* L12 TiCo$_3$ (space group Pm$\bar{3}$m, No. 221), -3.6% biaxial strain in the (111) plane, other dimensions held: MEAM (force field) E$_{strain}$ 47.98 meV/atom, average of the two in-plane principal stresses (tension taken as positive) -19.98 GPa
* BaPbBO$_3$Br (space group P3, No. 143), +2.4% biaxial strain in the (0001) plane, other dimensions held: MACE-MPA-0 (machine-learned potential) E$_{strain}$ 6.818 meV/atom, average of the two in-plane principal stresses (tension taken as positive) 1.727 GPa
* LiH (space group R3m), -4.5% biaxial strain in the (0001) plane, other dimensions held: BEEF-vdW E$_{strain}$ 13.47 meV/atom, average of the two in-plane principal stresses (tension taken as positive) -6.048 GPa
* Cs$_2$MoO$_2$S$_2$ (space group C2/c, No. 15), -3.6% biaxial strain in the (001) plane: PBEsol E$_{strain}$ 6.998 meV/atom, average of the two in-plane principal stresses (tension taken as positive) -1.176 GPa